Computed values

1. Nb₂Zr₂Ba₃KO₁₂ [#115]: r²SCAN shear modulus 101 GPa, Young's modulus 255 GPa
2. LiMgAs [I-4m2]: r²SCAN magnetic moment 0.00 μB per atom